Simulation summary

Compound	Space group	Case	Functional	Remark	Result
Al2In4AgLi5Te12(061) slab	C2	-	r2SCAN	-	E_surf 0.37 J/m²
SrPt2Ge2	I4/mmm	(105) surface	r2SCAN	perhaps lowered by a distortion	E_surf 0.81 J/m²
Tl2MgNiAl10F36	P-1	-	Boltzmann equation in r2SCAN	-	wave-like tunneling fraction of the lattice thermal conductivity at room temperature from the Boltzmann transport equation with r2SCAN 39.97 %; mean relative phonon linewidth at room temperature (r2SCAN) 2.2 %
In3O6B	P6_3/m	-	HSE06	-	calculated lowest direct bandgap 3.49 eV; calculated electronic band gap Eg with SOC included 3.49 eV; D_calc 5.85 g/cm3; energy relative to competing phases 96 meV atom⁻¹
TaHfC2	R-3m	-	phonons alone in PBEsol, at 300 K	-	electron mean free path λ (300 K) 7.3 nm
V2O	P42/mnm	-	Meep, on r2SCAN	-	ER of the wire-grid polarizer (WGP) at 365 nm 33.5 dB; TM transmittance of the wire-grid polarizer at 365 nm 66 %
Ag3Ir5S9	P-31m	-	r2SCAN, on the structure from HSE06, of the electrons alone, at long wavelengths	-	refractive index from the r2SCAN meta-GGA 3.601; r2SCAN birefringence 0.186
Ir2RhNi2(013) slab	Immm	-	r2SCAN	-	E_vac − EF 4.94 eV
BiTe2	C2/m	temperature: 600, bands: hse06, carriers: electrons, doping: 19	phonons at Γ and the response to a field (r2SCAN+rVV10)	-	εs (AMSET input) 56.7; effective polar optical phonon energy 10 meV
InCdGeAsSeCl2	P-3m1	-	r2SCAN	-	cell volume per atom 27.4 Å3/atom
CaGaB2O6H	Pna2_1	-	r2SCAN	-	splitting between the lowest and next conduction bands at the conduction band minimum 0.98 eV; minimum VB1–VB2 splitting over states near the VBM 0.00 eV; minimum eigenvalue of the hole effective-mass tensor 4.47 m0; energy separation between the VBM and the opposite-spin valence band edge 0.00 eV; splitting between the top two valence bands at the VBM 0.02 eV
Cu3TaSe2S2	Cmm2	temperature: 600, bands: hse06, carriers: holes, doping: 19	strained cells' levels (r2SCAN, without spin-orbit coupling)	-	hole deformation potential Ξh 0.7 eV
BeGeAs2	I-42d	-	HSE06	-	HSE06 Fermi surface complexity factor for electrons 1.8; smallest principal electron effective mass (HSE06) 0.31 m0; HSE06 conduction-band effective mass in the heavy-mass direction 0.59 m0; HSE06 minimum direct CB1–CB2 splitting near the CBM 0.00 eV; assured electron complexity factor (HSE06) 1.8; assured electron density-of-states effective mass (HSE06) 0.55 m0
TlGa13Te20	R3	-	r2SCAN+rVV10	-	net magnetization 0.00 Bohr magnetons per atom
MoNbSi	Fmmm	-	PBEsol	-	enthalpy of formation -0.48 eV atom⁻¹
Ag2BiNi2As3O12(001) slab	I4_1/acd	-	r2SCAN+U	may be polar	E_surf 1.02 J/m²
Y2LiO3	Immm	-	r2SCAN	-	resistivity–MFP product 22.2 10⁻¹⁶ Ω m²; ρ × λ (best axis) 14.1 10⁻¹⁶ Ω m²; (ρλ)_max (worst axis) 646.8 10⁻¹⁶ Ω m²; spin polarization of the current (negative for minority spin) 0.00 %
corundum-type indium oxide(10-14) slab	-	-	r2SCAN	-	E_surf 1.51 J/m²
Rh3CoO6	R3	temperature: 300	r2SCAN	-	lattice thermal conductivity along the c axis at room temperature (BTE, r2SCAN) 53.90 W/m-K
Hf2ONCl2	R3m	-	r2SCAN	-	cell volume per atom 17.6 Å3/atom
Mo3Si4As4Se2S6	Cm	-	r2SCAN	-	electronic contribution to the dielectric constant 9.54; lowest optic-mode frequency ω_opt,min 64 cm^-1; maximum phonon frequency ω_max at Γ (with NAC) 523 cm^-1; highest principal index of refraction 3.40; average Born effective charge of Mo -2.40 e
Sc3NbAs4	P63/mmc	-	PBEsol	-	D_calc 5.75 g/cm3; energy relative to competing phases 58 meV atom⁻¹; N(EF) 0.07 per eV per atom
SrB6O4N4	C2/c	-	HSE06	-	enthalpy of formation -2.01 eV atom⁻¹
GaTlRb2Te4	I-42m	-	HSE06	-	calculated electronic band gap 1.18 eV
As3Cl7	P-1	-	HSE06	-	calculated electronic band gap 2.65 eV
Nb2Ta4Ba5CsO18	Pmmm	-	PBEsol	-	net magnetization 0.00 Bohr magnetons per atom
CsCuO	P21/c	temperature: 300	r2SCAN+U	-	κL along c at room temperature (r2SCAN+U, phonon BTE) 0.34 W/m-K
PtPbSe	Pca2_1	-	r2SCAN+rVV10	-	D_calc 12.20 g/cm3; energy relative to competing phases 11 meV atom⁻¹; E_coh per atom 4.42 eV atom⁻¹; N(EF) 0.10 per eV per atom
Na2LiMgB6C6	Cm	-	isotropic Eliashberg theory in r2SCAN	-	superconducting Tc within the isotropic approximation to Eliashberg theory 31.4 K
sodium hexafluorohafnate	P-62m	-	r2SCAN	-	net magnetization 0.00 Bohr magnetons per atom
PbAs2O6	P6_3/mcm	-	r2SCAN	-	net magnetization 0.00 Bohr magnetons per atom
calcite-type aluminum orthoborate	R-3c	temperature: 300	r2SCAN	-	phonon thermal conductivity κph in the direction where it is highest, from the Boltzmann equation with r2SCAN at room temperature 45.21 W/m-K; isotopically pure average lattice thermal conductivity at room temperature (r2SCAN, BTE) 44.95 W/m-K; four-phonon scattering fraction for heat-carrying modes at room temperature from the Boltzmann transport equation with r2SCAN 3.3 %; phonon mean free path at 50% cumulative lattice thermal conductivity at room temperature (BTE, r2SCAN) 36.6 nm; aa component of the lattice thermal conductivity tensor at room temperature (BTE with r2SCAN force constants) 45.21 W/m-K; lattice thermal conductivity along the b axis at room temperature (BTE, r2SCAN) 45.21 W/m-K